Computed values

formation of SiH3SiH2SiH2* and H* from Si3H8* on the Ni/Si-terminated NiSi(111) slab with Cl preadsorbed at an areal density of 6.9 nm⁻², 1.16 nm² cell by harmonic transition-state theory on r2SCAN+rVV10//rev-vdW-DF2 (remark: the same calculation in rev-vdW-DF2 missed its lab check on clean surfaces' barriers; the layer rearranges into a higher form than its reference, and a lower one may exist) → log10 of the reverse reaction rate per site in s⁻¹ at unit coverages and 300 °C 9.0
N2H4* dissociation to NH2NH* + H* on CH2CHCH2/Mo(321) with 2.7 CH2CHCH2 species/nm², 1.11 nm² cell by harmonic transition-state theory on RPBE//rev-vdW-DF2 → log10 of the reverse reaction rate per site in s⁻¹ at unit coverages and 300 °C 1.4
dissociation of adsorbed O2 into 2 O adatoms on Ru(0001) with CH3 preadsorbed at 5.9 nm⁻², 1.02 nm² cell by harmonic transition-state theory on r2SCAN+rVV10//rev-vdW-DF2 (remark: the same calculation in rev-vdW-DF2 missed its lab check on clean surfaces' barriers) → log10 of the reverse reaction rate per site in s⁻¹ at unit coverages and 300 °C -17.9
the reaction O2* → 2 O* on Rh(211) precovered with 1.7 (MeCp) per nm², 1.78 nm² cell by harmonic transition-state theory on rev-vdW-DF2 (remark: this method missed its lab check on clean surfaces' barriers; the layer has a lower arrangement that the search missed; counts from the reactant's rearranged layer; the top may be too high, as its layer is in a higher form than the reactant's) → log10 of the reverse reaction rate per site in s⁻¹ at unit coverages and 300 °C -8.4
reaction Ir(C2H4)2(Cp)* → Ir(C2H4)(Cp)* + C2H4* on Ir(100) by harmonic transition-state theory on RPBE//rev-vdW-DF2 (remark: an adsorbate's ring lies on the surface, and has nearly left its metal) → log10 of the reverse reaction rate per site in s⁻¹ at unit coverages and 300 °C -20.9